Calculated properties

Ru$_2$TiHfO$_8$ (P2/m, no. 10) (+2.4% uniaxial strain along [100]) was studied in r2SCAN, where its a-axis length equals 4.733 Å, its b lattice parameter equals 3.093 Å, its c equals 9.099 Å, its theoretical density equals 6.937 g/cm3, its mean nearest-neighbour (NN) spacing equals 1.989 Å and its distance from titanium to the closest atom in its first coordination shell equals 1.984 Å. Within PBE, GaAlCu$_2$O$_4$ (P-3m1, no. 164) (-1% biaxial strain in the (0001) plane) is found to have an a-axis length of 2.919 Å, a c of 11.54 Å, a theoretical density of 5.614 g/cm3, a mean nearest-neighbour (NN) spacing of 1.898 Å, a distance from aluminum to the closest atom in its first coordination shell of 1.940 Å and a distance from Al to its farthest first-shell neighbor of 1.940 Å. Within PBEsol, MoHfNa$_2$O$_6$ (R3, no. 146) is found to have an a-axis length of 5.503 Å, a c of 13.62 Å, a theoretical density of 5.807 g/cm3, a mean nearest-neighbour (NN) spacing of 2.018 Å, a distance from sodium to the closest atom in its first coordination shell of 2.390 Å and a distance from Na to its farthest first-shell neighbor of 2.406 Å. PbCaTe$_2$ (P4/mmm, no. 123) (+1.6% biaxial strain in the (001) plane) was studied in PBE, where its a-axis length equals 4.667 Å, its c equals 6.464 Å, its theoretical density equals 5.926 g/cm3, its mean nearest-neighbour (NN) spacing equals 3.232 Å, its distance from lead to the closest atom in its first coordination shell equals 3.232 Å and its distance from Pb to its farthest first-shell neighbor equals 3.300 Å. Within r2SCAN, tetragonal BaCaTi$_{2}$O$_{6}$ (P4/mmm) (biaxially strained by +1.5% in the (110) plane) is found to have an a-axis length of 3.943 Å, a c of 7.966 Å, a theoretical density of 4.951 g/cm3, a mean nearest-neighbour (NN) spacing of 2.119 Å, a distance from oxygen to the closest atom in its first coordination shell of 1.921 Å and a distance from O to its farthest first-shell neighbor of 2.062 Å. Within PBE, MoWAsP (Pmm2, no. 25) (+4.5% uniaxial strain along [010]) is found to have an a-axis length of 3.233 Å, a b lattice parameter of 13.78 Å, a c of 5.611 Å, a theoretical density of 10.25 g/cm3, a mean nearest-neighbour (NN) spacing of 2.516 Å and a distance from tungsten to the closest atom in its first coordination shell of 2.470 Å. SnLa$_2$SrO$_6$ (P2$_1$/c, no. 14) (at 3 GPa) was studied in PBEsol, where its a-axis length equals 8.948 Å, its b lattice parameter equals 5.623 Å, its c equals 5.964 Å, its theoretical density equals 6.421 g/cm3, its mean nearest-neighbour (NN) spacing equals 2.159 Å and its distance from lanthanum to the closest atom in its first coordination shell equals 2.230 Å. Within PBE, Al$_2$GaIn$_2$P$_5$ (Cm, no. 8) is found to have an a-axis length of 13.30 Å, a b lattice parameter of 4.015 Å, a c of 9.842 Å, a theoretical density of 3.683 g/cm3, a mean nearest-neighbour (NN) spacing of 2.419 Å and a β (conventional cell) of 119.4 deg. NbTaHf$_2$C$_4$ (C2/m, no. 12) (-1.5% biaxial strain in the (001) plane) was studied in r2SCAN, where its a-axis length equals 10.53 Å, its b lattice parameter equals 3.162 Å, its c equals 5.606 Å, its theoretical density equals 12.27 g/cm3, its mean nearest-neighbour (NN) spacing equals 2.233 Å and its distance from tantalum to the closest atom in its first coordination shell equals 2.217 Å. Within PBEsol, NiZnSn2 (P-3m1) (-1.5% biaxial strain in the (11-20) plane) is found to have an a-axis length of 4.132 Å, a c of 4.904 Å, a theoretical density of 8.161 g/cm3, a mean nearest-neighbour (NN) spacing of 2.528 Å, a distance from zinc to the closest atom in its first coordination shell of 2.452 Å and a distance from Zn to its farthest first-shell neighbor of 2.796 Å. Within PBEsol, Li2MnFeO4 (P2) (+1.5% uniaxial strain along [010]) is found to have an a-axis length of 2.862 Å, a b lattice parameter of 5.990 Å, a theoretical density of 4.496 g/cm3, a mean nearest-neighbour (NN) spacing of 1.967 Å, a distance from iron to the closest atom in its first coordination shell of 1.912 Å and a mean transverse strain ε$_{trans}$ of -0.456 %. Au$_2$PdPt (P2/m, no. 10) was studied in PBEsol, where its a-axis length equals 4.875 Å, its b lattice parameter equals 2.817 Å, its c equals 13.80 Å, its theoretical density equals 18.28 g/cm3, its mean nearest-neighbour (NN) spacing equals 2.811 Å and its β (conventional cell) equals 90.05 deg. ordered GeS$_{0.25}$Se$_{0.75}$ (Pm, no. 6) (-1% biaxial strain in the (001) plane) was studied in rev-vdW-DF2, where its a-axis length equals 4.327 Å, its b lattice parameter equals 3.801 Å, its c equals 10.92 Å, its theoretical density equals 5.174 g/cm3, its mean nearest-neighbour (NN) spacing equals 2.539 Å and its distance from germanium to the closest atom in its first coordination shell equals 2.439 Å. NiRuGe$_2$ (P2$_1$/m, no. 11) (-1.2% biaxial strain in the (001) plane) was studied in PBEsol, where its a-axis length equals 5.591 Å, its b lattice parameter equals 3.066 Å, its c equals 6.399 Å, its theoretical density equals 9.234 g/cm3, its mean nearest-neighbour (NN) spacing equals 2.386 Å and its distance from nickel to the closest atom in its first coordination shell equals 2.363 Å. Within r2SCAN, KNaH4N2 (Pm) (at 4.5 GPa) is found to have an a-axis length of 4.092 Å, a b lattice parameter of 3.412 Å, a c of 5.656 Å, a theoretical density of 1.980 g/cm3, a mean nearest-neighbour (NN) spacing of 1.399 Å and a distance from nitrogen to the closest atom in its first coordination shell of 1.021 Å. Within PBE+D3(BJ), MoWS$_2$Se$_2$ (P-6m2, no. 187) (-1.5% biaxial strain in the (0001) plane) is found to have an a-axis length of 3.166 Å, a c of 12.48 Å, a theoretical density of 7.694 g/cm3, a mean nearest-neighbour (NN) spacing of 2.460 Å, a distance from tungsten to the closest atom in its first coordination shell of 2.518 Å and a distance from W to its farthest first-shell neighbor of 2.518 Å. Within PBE, NaZnHCl2 (Pmmm) (under 20 GPa pressure) is found to have an a-axis length of 3.172 Å, a b lattice parameter of 3.215 Å, a c of 6.557 Å, a theoretical density of 3.980 g/cm3, a mean nearest-neighbour (NN) spacing of 2.140 Å and a distance from zinc to the closest atom in its first coordination shell of 1.586 Å. Al$_6$Ru$_3$Ti (Amm2, no. 38) (+2% biaxial strain in the (010) plane) was studied in r2SCAN, where its a-axis length equals 4.441 Å, its b lattice parameter equals 4.296 Å, its c equals 15.16 Å, its theoretical density equals 5.889 g/cm3, its mean nearest-neighbour (NN) spacing equals 2.567 Å and its distance from titanium to the closest atom in its first coordination shell equals 2.657 Å. Experiment gives Ba3GeO5 (tetragonal) a density of 5.79 g/cm³. Within PBE, Ba$_3$GeO$_5$ (I4/mcm, no. 140) is found to have an a-axis length of 7.410 Å, a c of 11.75 Å, a theoretical density of 5.813 g/cm3, a mean nearest-neighbour (NN) spacing of 2.209 Å, a distance from barium to the closest atom in its first coordination shell of 2.656 Å and a distance from Ba to its farthest first-shell neighbor of 3.085 Å. Within PBE, NiCoMn$_2$ (Pmmm, no. 47) (+2.25% biaxial strain in the (100) plane) is found to have an a-axis length of 2.493 Å, a b lattice parameter of 3.635 Å, a c of 5.136 Å, a theoretical density of 8.118 g/cm3, a mean nearest-neighbour (NN) spacing of 2.494 Å and a distance from nickel to the closest atom in its first coordination shell of 2.493 Å. In the lab, unstrained FeNi (tetrataenite, P4/mmm) shows a density of 8.28 g/cm³. Within PBEsol, FeNi (R-3m, no. 166) (+0.5% biaxial strain in the (0001) plane) is found to have an a-axis length of 2.481 Å, a c of 12.18 Å, a theoretical density of 8.790 g/cm3, a mean nearest-neighbour (NN) spacing of 2.481 Å, a distance from iron to the closest atom in its first coordination shell of 2.481 Å and a distance from Fe to its farthest first-shell neighbor of 2.484 Å. Within PBE, LiAlTi2O6 (Pmm2) is found to have an a-axis length of 3.217 Å, a b lattice parameter of 8.346 Å, a c of 4.991 Å, a theoretical density of 2.796 g/cm3, a mean nearest-neighbour (NN) spacing of 1.802 Å and a distance from titanium to the closest atom in its first coordination shell of 1.683 Å. CoNiGeSi (Pmc21) was studied in LDA, where its a-axis length equals 3.227 Å, its b lattice parameter equals 5.732 Å, its c equals 5.185 Å, its theoretical density equals 7.560 g/cm3, its mean nearest-neighbour (NN) spacing equals 2.262 Å and its distance from nickel to the closest atom in its first coordination shell equals 2.293 Å. Within PBEsol, TiSiC$_2$ (P3m1, no. 156) is found to have an a-axis length of 3.183 Å, a c of 15.85 Å, a theoretical density of 3.582 g/cm3, a mean nearest-neighbour (NN) spacing of 1.934 Å, a distance from carbon to the closest atom in its first coordination shell of 1.859 Å and a distance from C to its farthest first-shell neighbor of 2.072 Å.